Simulation summary

| Formula | System | Method | Remark | Absolute height of the 1st of 3 peaks in the oxygen K-edge absorption spectrum [Mb] | Oxygen K-edge photoabsorption cross section at peak 2 of 3 [Mb] | O K-edge XAS peak height (absolute cross section, 3rd of 3 peaks) [Mb] |
|---|---|---|---|---|---|---|
| non-crystalline InGaZnO4 formed by cooling at 3 kelvin per picosecond | O atom (neighbours Ga at 1.81 Å (which has 4 O), Ga at 1.84 Å (4 O), Zn at 1.92 Å (4 O)), quenched, defect-free, sample ID 4, 1 eV broadening applied, energy calibrant: measured ZnO peak | r²SCAN with half a core hole | not checked against measurements; a learned potential made the glass | 1.26 | 1.04 | 0.56 |